First-principles data

Compound; Symmetry; System; Functional; Remark; Result
substitutional Ru at the Zr site 4.3 Å below the Si-terminated ZrSi₂(021) surface; -; axes c < a < b; BEEF-vdW on rescaled rev-vdW-DF2 geometries; the same calculation in rev-vdW-DF2 missed its lab check on pure metals; "substitution energy (Ru taken from solid Ru, Zr returned to solid Zr) 2.63 eV; segregation energy (from the like site 4.6 Å deep, negative if this site is favored) 0.11 eV"
Si; -; Al–B complex (AlSi–BSi), charge -1, spin 1/2, about C3v symmetry, nucleus: Si with 3 Si at 2.34 to 2.37 Å and 1 Al at 2.46 Å, 3.99 Å from the atom with the most spin, mean of 3 alike; DD-PBE0 on HSE06 geometries; probably depends on the cell's size; net spin on the atom (in its Voronoi cell) 0.015 electrons
beta-Si₃N₄; -; Mn incorporated on the Si sublattice (MnSi), charge -1, spin 2, about Cs symmetry, nucleus: Si with 4 N at 1.70 to 1.74 Å, 2.99 Å from the atom with the most spin; r2SCAN on HSE06 geometries; -; net spin on the atom (in its Voronoi cell) 0.008 electrons
InGaZnO₄ in the amorphous phase; -; "O atom (bonded to 2 Ga and 2 Zn; 3.54 Å from the defect) at an O vacancy (charge +2; the missing O was bonded to 2 In, 1 Ga and 1 Zn; nearest metals In at 2.3 Å, Zn at 2.4 Å, In at 2.5 Å, Ga at 2.8 Å and Zn at 3.3 Å)"; r2SCAN; "such values missed their lab check; a learned potential made the glass"; "quadrupole coupling C_Q of ¹⁷O 4.12 MHz; field-gradient asymmetry η 0.61"
gaseous NO2; -; name: nitrogen dioxide; ωB97X-D3(BJ); -; "harmonic wavenumber (mode 1 of 3 in ascending order) 778 cm-1; harmonic wavenumber (mode 2 of 3 in ascending order) 1448 cm-1; harmonic wavenumber (mode 3 of 3 in ascending order) 1763 cm-1"
zinc-blende GaSb; F-43m; Mg on Ga's site, charge -1; PBEsol; the host's gap nearly or wholly closes in this functional; stretching force constant between Mg and Sb (the 4 nearest Sb) 4.6 eV/Å²
fluorinated monoclinic HfO2(-111), with 18.3 F per nm²; -; "band of the Hf-F stretch of F bonded to two Hf (mixed with the antisymmetric Hf-F stretch of F bonded to three Hf; skeletal bend at Hf bonded to five F and three O; 6 modes per cell), supercell cross-section 1.3 nm²"; PBEsol; "not checked against measurements; less sure, as it couples to atoms that were held; rough, from few k-points"; infrared intensity (per cell, summed over both in-plane directions) 500 km/mol
(101)-oriented alpha-cristobalite SiO₂ with a silanol number of 4.9 OH/nm2 (all single silanols); -; "reaction O-SiH(NMe2)2* + OH → O-Si(NMe2)2* + H2O (hydrogen abstraction by a radical; following O-H* + SiH(NMe2)3 → O-SiH(NMe2)2* + HNMe2; the grafted Si is bonded to one O of the surface), slab area 1.63 nm² per cell"; r2SCAN+rVV10; -; "highest occupied level of the slab (before the step, relative to vacuum) -5.45 eV; lowest unoccupied level of the slab (before the step, relative to vacuum) -1.02 eV; highest occupied level of the slab (after the step, with any gaseous product gone, relative to vacuum) -4.43 eV; lowest unoccupied level of the slab (after the step, with any gaseous product gone, relative to vacuum) -2.25 eV"
the reaction cyclo[C(CH2CH3)(Si)CHCHCHCH]* → (EtCp)* + Si* on Ni/Si-terminated NiSi(010) (axes b < a < c); -; -; rev-vdW-DF2; not checked against measurements; reaction energy (each species adsorbed separately) -0.48 eV
(0001)-oriented 4H-SiC with a single OH attached to every outermost silicon atom; -; "surface Si atom (bonded to 3 C, and to O of the adsorbate; 1.7 Å below the adsorbate-free surface's top heavy atom) beside reacted atomic O (turned into HO2 (with OH from the slab, on Si)), adsorbed at a surface density of 1.02 × 10¹⁴ per cm²"; r2SCAN+rVV10; "an idealized termination; other products may be lower"; "shortest bond length Si-C 1.87 Å; longest bond length Si-C 1.88 Å; bond length Si-O (to the adsorbate) 1.68 Å"
a-InZnO (In:Zn = 2:1); -; "O atom (bonded to 1 In and 2 Zn; to 1 In and 3 Zn without the defect; 2.89 Å from the defect) at interstitial H (charge +1; as a hydroxyl; nearest metals In at 2.6 Å, In at 2.6 Å, Zn at 2.7 Å, Zn at 2.8 Å and Zn at 3.0 Å)"; HSE06 on r2SCAN geometries; "such values missed their lab check; a learned potential made the glass; includes a lasting rearrangement of the glass"; quadrupole coupling C_Q of ¹⁷O 4.18 MHz
TiSi; Pnma, orthorhombic; freestanding 1.09-nm-thick (010)-oriented thin film, 6-atomic-layer film with current flowing along [100] at 300 K; PBEsol on rescaled r2SCAN geometries; not checked against measurements; "ballistic conductance per width 3.48 G₀/nm; ballistic conductance per cross-sectional area 0.249 ×10¹⁵ S/m²; ratio to the bulk's ballistic conductance per area 0.980; ratio to the bulk's conductivity (at the same constant relaxation time) 0.456"
perovskite CaZrO3; -; (110) film at +2% biaxial strain, space group Pnma; HSE06 on r2SCAN+rVV10 geometries; not checked against measurements; calculated band gap 5.7 eV
free-standing α-Al₂O₃ in the corundum structure (R3̄c, (112̄0) slab, thickness = 6 cation layers); -; Miller indices refer to a 4.8 × 4.8 × 13.0 Å cell, 2 O per 36 Å² cell on each surface replaced by 2 F each; one-shot HSE06 on r2SCAN+rVV10 orbitals and geometries; "not checked against measurements; the k-mesh can miss a band edge"; electron affinity (from the bulk band edge, mean of both faces) 2.31 eV
gas-phase reaction Mo(CH2CHCH2)4 → Mo(CH2CHCH2)2(CH2CHCH) + CH3CHCH2; -; -; r2SCAN-D4//PBE0-D3(BJ); the same calculation in ωB97M-V missed its lab check on main-group barriers; activation enthalpy at 298 K (one step) 220.5 kJ/mol
Gd-substituted wurtzite GaN (33.3% cation-site substitution); -; (0001) film, -1% epitaxial strain, one Ga₃₂Gd₁₆N₄₈ SQS supercell, single-domain state; r2SCAN; not checked against measurements; "piezoelectric constant e33 1.25 C/m²; piezoelectric constant e31 -0.68 C/m²; piezoelectric constant e15 -0.44 C/m²; piezoelectric constant e31,f of a clamped film -1.30 C/m²"
SiMe3(NMe2) adsorbed on bare monoclinic ZrO2(-111); -; coverage 0.75 per nm², intact; RPBE-D3//r2SCAN+rVV10; not checked against measurements; adsorption energy (negative if bound) -1.17 eV
Te-substitutional Pt in freestanding ML 2H-MoTe₂; -; -; HSE06; -; "most stable charge with Fermi level in mid gap 0.00 e; highest stable charge 0.00 e; lowest stable charge -1 e"
CaCu₄Al₈; I4/mmm, tetragonal; at the r2SCAN equilibrium geometry; LAK + Boltzmann transport with a constant relaxation time; the same calculation in r2SCAN missed its lab check on Hall coefficients for a constant mean free path; "ordinary weak-field Hall coefficient at 295 K (negative if electron-like) (field along a) 6.37 ×10⁻¹⁰ m³/C; ordinary weak-field Hall coefficient at 295 K (negative if electron-like) (field along c) 2.41 ×10⁻¹⁰ m³/C; ordinary weak-field Hall coefficient at 295 K (negative if electron-like) (averaged over directions) 5.05 ×10⁻¹⁰ m³/C"
HfO₂ (Pca2₁) doped with Si at 6.25% of the cation sublattice; -; Hf₃₀Si₂O₆₄ SQS (one configuration), (001) film strained biaxially by +1%, collective polarization reversal, o-t-o path; LDA; "not checked against measurements; the polar phase is strongly distorted; the tetragonal structure is distorted"; "switching barrier 33.1 meV per formula unit; energy of the reversed state relative to the start, with the dopants left in place 13.3 meV per formula unit; spontaneous polarization (half the charge switched along c) 40.7 μC/cm²"
dissociative (e,2e) ionization of gas-phase MoF(OH) to OH⁺ and neutral MoF; -; -; ωB97M-V//ωB97X-D3(BJ); not checked against measurements; thermochemical threshold energy at 0 K 17.14 eV
amorphous Ga-Zn oxide (Ga:Zn = 2:1); -; "Ga atom (bonded to 4 O; 3.60 Å from the defect) at an O vacancy holding one H (charge -1; as H on metal; the missing O was bonded to 2 Ga and 2 Zn; nearest metals Ga at 1.1 Å, Ga at 1.7 Å, Zn at 2.5 Å, Ga at 3.2 Å and Zn at 3.4 Å)"; HSE06 on r2SCAN geometries; "such values missed their lab check; a learned potential made the glass; metals trap two of the electrons, and in HSE06 such forms are almost never as stable as charge +1; includes a lasting rearrangement of the glass"; quadrupole coupling C_Q of ⁷¹Ga 21.8 MHz
CH₂CHCHCH₂O(ads) → CH₂CHCHCH₂(ads) + O(ads) on the Ir(211) surface; -; -; r2SCAN+rVV10//rev-vdW-DF2; the same calculation in rev-vdW-DF2 missed its lab check; activation barrier from the adsorbed reactant 1.27 eV
ring-C6 adsorbed on Al/Ir-terminated IrAl(110); -; ring-C6: a ring of bare carbon atoms; rev-vdW-DF2; -; "net Bader charge on the adsorbate -2.35 e; work function change on adsorption (one adsorbate per 1.02 nm²) 0.05 eV; highest harmonic wavenumber of the adsorbate 1265 cm-1"
Cu; Fm3̄m, cubic; atomic N adsorbate on the (111)-oriented surface, hcp-hollow N, 3-fold coordinated by terrace Cu in the middle of a terrace 12.4 Å across, non-reconstructed (557) slab with close-packed A-type edges (square microfacets), 7.6 Å of step per N atom; PBEsol; converged only to about 0.04 eV; change in the work function from the clean surface's 0.21 eV
amorphous mixed oxide of indium, gallium and zinc in the atomic proportions 2:2:1; -; "In atom (bonded to 6 O; 2.95 Å from the defect) at interstitial H (charge +1; as a hydroxyl; nearest metals Ga at 2.3 Å, Zn at 2.5 Å, Zn at 2.9 Å, In at 3.0 Å and In at 3.1 Å)"; r2SCAN; "not checked against measurements; a learned potential made the glass; without the cell's charged background, about 0.2 eV higher per unit of positive charge; with the core hole its sign may differ"; "initial-state In 1s binding-energy shift (relative to its element's mean in the defect-free film) -0.33 eV; initial-state In 1s binding-energy shift (relative to the same atom without the defect) 0.10 eV"
gas-phase dissociation MeN=CH2⁺ → H2CN⁺ (rearranged) + CH3; -; parent molecule: N-methylmethanimine; ωB97M-V//ωB97X-D3(BJ); not checked against measurements; dissociation energy at 0 K 1.48 eV
gaseous CuI; -; 10 Pa partial pressure, N₂ buffer gas at 100 Pa; ωB97M(2)//PBE0-D3(BJ); not checked against measurements; "log10 of the equilibrium fraction of formula units that are monomers (100 °C) -18.9; log10 of the equilibrium fraction of formula units that are monomers (200 °C) -13.2; log10 of the equilibrium fraction of formula units that are monomers (300 °C) -9.5; log10 of the equilibrium fraction of formula units that are monomers (400 °C) -6.9"
F-43m 3C-SiC with P impurities filling 3.7% of the Si sites (N_P = 1.8×10²¹ cm⁻³); -; periodic dopants in charge state q = 0, undoped lattice parameters from r2SCAN, w/o SOC; HSE06 on r2SCAN geometries; not checked against measurements; "shift of the valence band edge on doping (aligned at the host's cores) -0.055 eV; spectral weight kept by the valence band edge 98 %; share of the valence band edge on P 0.8 %; shift of the conduction band edge on doping (aligned at the host's cores) -0.133 eV; spectral weight kept by the conduction band edge 99 %; share of the conduction band edge on P 5.4 %"
gaseous Ir(MeCp); -; -; ωB97M-V//ωB97X-D3(BJ); strong spin-orbit coupling is left out; energy of the singlet relative to the triplet 32.2 kJ/mol
a single Sn adatom on TiN(111), with a full layer of NH in the places of the next N; -; unreacted with the surface; PBEsol; "the same calculation in r2SCAN+rVV10 missed its lab check; the program warned about an electronic state; an idealized termination"; binding energy against the free atom (positive if bound) 2.85 eV
reaction of Al(N(CH₃)₂)3* with TaCl₅* to form Al(N(CH₃)₂)3Cl* and TaCl₄* on Al-terminated Al₃Ta(110); -; -; harmonic transition-state theory on r2SCAN+rVV10//rev-vdW-DF2; "the same calculation in rev-vdW-DF2 missed its lab check on barriers; the program warned about an electronic state"; log10 of the backward rate constant in s⁻¹ (300 °C, per site at unit coverages) -2.3